amorphous HfO₂ with fluorine, reconstructed, recoil ejection of F from the surface, kick along the outward normal to the F atom, which has 2 F-Hf bonds to the surface and lies 1.66 Å below the highest atom, 1.19 nm² cell at 0 K, one trajectory after a recoil of 10.02 eV / r2SCAN molecular dynamics (remark: a learned potential made the glass) / rise of the F (at 55.55 fs): 3.55 Å / rise of the F (at 68.13 fs): 4.08 Å